DFT results

Task: estimate the HSE06 result for the Ba₂Ti₃Se₈(110) surface (C2/m) (thickness t = 6.6 Å).
Answer: EA 3.63 eV

Task: estimate the r2SCAN+SOC result for the TaMo(110) surface (P4mm) (thickness t = 6.8 Å).
Answer: work function Φ 4.69 eV